DFT results

## MgCaBa$_{3}$(001) surface [Cmcm], 9.3 Å thin film
r2SCAN results
E$_{vac}$ − E$_{F}$: 2.5 eV

## IrB$_{3}$(11$\bar{2}$0) surface [P$\bar{6}$m2], 5.8 Å thin film
r2SCAN results
remark: doubtful
DOS within ~0.2 eV of E$_{F}$: 0.354 states/eV per atom

## CuPt$_{2}$Co$_{2}$(010) surface [Imm2], 7.2 Å thin film
HISS results
DOS within ~0.2 eV of E$_{F}$: 0.299 states/eV per atom
near-E$_{F}$ spin polarization: -18.47 %
maximum local spin moment: 2.418 μB

## NiRuMo$_{2}$(100) surface [I4/mmm], 3.8 Å thin film
PBEsol results
remark: doubtful
DOS within ~0.2 eV of E$_{F}$: 1.021 states/eV per atom

## NaAg2AsO4 [I-42m], (100) surface, 12.3 Å film
HSE06 results
EA: 4.8 eV

## fluorite protactinium dioxide(110) surface, 3.8 Å thin film
r²SCAN+SOC results
remark: doubtful: it includes the strain energy of another functional's geometry
surface energy: 1.3 J/m²

## AgNiPt$_{2}$(110) surface [P4/mmm], 3.9 Å thin film
PBEsol results
calculated energy gap: 0.0 eV

## NiCo$_{3}$(100) surface [I4/mmm], 3.5 Å thin film
EAM (force field) results
surface energy: 2.1 J/m²